At the PBE level, the (11-20) surface of SrGaAl2Si (space group P-3m1) (8.4 Å film) shows an average DOS within approximately ±0.2 eV of the Fermi level of 0.389 states/eV per atom.

According to PBE, Hf3Ge2 (space group P4/mbm, No. 127) has an average DOS within approximately ±0.2 eV of the Fermi level of 0.646 states/eV per atom.

According to PBE, the rocksalt ScP(001) surface (space group Fm-3m, No. 225) (15.9 Å film) has an average DOS within approximately ±0.2 eV of the Fermi level of 0.118 states/eV per atom.

According to r2SCAN, the NbTaCN(11-20) surface (space group R3m, No. 160) (9.5 Å film) has an average DOS within approximately ±0.2 eV of the Fermi level of 0.436 states/eV per atom.

According to PBE, the (100) surface of PdAuSn8 (space group C222) (6.6 Å film) has an average DOS within approximately ±0.2 eV of the Fermi level of 0.389 states/eV per atom.

At the vdW-DF level, the PdTiSi2(100) surface (space group Pmn2_1, No. 31) (5.9 Å film) shows an average DOS within approximately ±0.2 eV of the Fermi level of 0.683 states/eV per atom.

At the PBE+rVV10L level, Li2Au5 (space group C2/m) shows an average DOS within approximately ±0.2 eV of the Fermi level of 0.280 states/eV per atom.

According to rev-vdW-DF2, the rocksalt InN(001) surface (11.6 Å film) (remark: doubtful) has an average DOS within approximately ±0.2 eV of the Fermi level of 0.075 states/eV per atom.

At the PBE level, the L10 FePt(110) surface (space group P4/mmm, No. 123) (9.5 Å film) shows an average DOS within approximately ±0.2 eV of the Fermi level of 0.877 states/eV per atom, a DOS spin polarization near E_F of -47.94 % and a maximum site-projected spin moment of 3.102 μ_B.

According to RPBE, the Co4Rh(110) surface (space group I4/m, No. 87) (11.9 Å film) has an average DOS within approximately ±0.2 eV of the Fermi level of 1.201 states/eV per atom, a DOS spin polarization near E_F of -59.98 % and a maximum site-projected spin moment of 2.055 μ_B.

According to PBE, the D1a Ni4W(001) surface (3.6 Å film) has an average DOS within approximately ±0.2 eV of the Fermi level of 1.241 states/eV per atom.

At the optB88-vdW level, B20 NiSi shows an average DOS within approximately ±0.2 eV of the Fermi level of 0.324 states/eV per atom.

According to LDA+SOC, a (001) slab of LaSe (about 9 Å thick) has an average DOS within approximately ±0.2 eV of the Fermi level of 0.514 states/eV per atom.

At the r2SCAN level, the AlRu2Ti(110) surface (space group P4/mmm, No. 123) (8.5 Å film) shows an average DOS within approximately ±0.2 eV of the Fermi level of 0.580 states/eV per atom.

At the PBEsol level, the (111) surface of Au (space group Im-3m) (3.7 Å film) shows an average DOS within approximately ±0.2 eV of the Fermi level of 0.390 states/eV per atom.

At the PBEsol level, the (001) surface of gamma-TiCu (space group P4/nmm) (17.8 Å film) shows an average DOS within approximately ±0.2 eV of the Fermi level of 0.985 states/eV per atom.

At the rev-vdW-DF2 level, the FeB-type TiSi(001) surface (space group Pnma, No. 62) (5.0 Å film) shows an average DOS within approximately ±0.2 eV of the Fermi level of 1.223 states/eV per atom.

At the PBEsol level, the CsCl-type TiRu(110) surface (10.9 Å film) shows an average DOS within approximately ±0.2 eV of the Fermi level of 0.698 states/eV per atom.

At the LDA+SOC level, a two-dimensional structure of HfSeTe (space group P3m1, No. 156) (2 layers) shows an average DOS within approximately ±0.2 eV of the Fermi level of 0.240 states/eV per atom.

At the LDA level, MnZn (space group Pm-3m) (remark: not the ground state) shows an average DOS within approximately ±0.2 eV of the Fermi level of 0.596 states/eV per atom, an avg. Fermi velocity v_F of 2.794 10⁵ m/s, a DOS spin polarization near E_F of -61.89 % and a maximum site-projected spin moment of 2.623 μ_B. Experiment gives Mn0.50Zn0.50 (alloy, β1, CsCl type, Pm-3m) an ordered moment of 3.4 μB (for Mn, canted, total Mn moment, neutron diffraction).

At the r2SCAN level, TlCu2Te2 (space group I4/mmm, No. 139) shows an average DOS within approximately ±0.2 eV of the Fermi level of 0.345 states/eV per atom.

At the PBE level, the (100) surface of epsilon-Ti2N (space group P42/mnm) (12.4 Å film) shows an average DOS within approximately ±0.2 eV of the Fermi level of 0.899 states/eV per atom.

At the r2SCAN level, a (100) slab of permingeatite (Cu3SbSe4) (14.1 Å film) (remark: doubtful: the cell's symmetry or starting geometry may have kept it from a lower structure) shows an average DOS within approximately ±0.2 eV of the Fermi level of 0.523 states/eV per atom.

According to r2SCAN, the Ti8CN3(100) surface (space group Cmmm, No. 65) (3.5 Å film) has an average DOS within approximately ±0.2 eV of the Fermi level of 0.971 states/eV per atom.

At the LDA level, NiPtCoMn (space group Pmm2, No. 25) shows an average DOS within approximately ±0.2 eV of the Fermi level of 1.427 states/eV per atom, an avg. Fermi velocity v_F of 1.942 10⁵ m/s, a DOS spin polarization near E_F of -1.65 % and a maximum site-projected spin moment of 2.896 μ_B.

According to PBEsol, the MoW6(110) surface (space group C2/m, No. 12) (4.3 Å film) has an average DOS within approximately ±0.2 eV of the Fermi level of 0.971 states/eV per atom.

At the r2SCAN level, the PbGe2C(11-20) surface (space group P-6m2, No. 187) (9.8 Å film) shows an average DOS within approximately ±0.2 eV of the Fermi level of 0.237 states/eV per atom.

According to PBE, a (010) slab of MoTi (about 12 Å thick ({110} on the underlying cubic axes), with Ta for the outermost Ti) has an average DOS within approximately ±0.2 eV of the Fermi level of 1.126 states/eV per atom.

According to LDA, the Cu2CaSi2(100) surface (space group I4/mmm, No. 139) (4.1 Å film) has an average DOS within approximately ±0.2 eV of the Fermi level of 0.595 states/eV per atom.

According to SCC-DFTB (tight binding), the (0001) surface of hcp Ag (space group P63/mmc) (4.8 Å film) has an average DOS within approximately ±0.2 eV of the Fermi level of 0.348 states/eV per atom.

According to LDA, a two-dimensional structure of Pt2SSe2Te (space group P3m1, No. 156) (3 layers) has an average DOS within approximately ±0.2 eV of the Fermi level of 0.254 states/eV per atom.

According to PBE, the Ti2FeS4(001) surface (space group C2/m, No. 12) (15.2 Å film) (remark: doubtful) has an average DOS within approximately ±0.2 eV of the Fermi level of 0.482 states/eV per atom.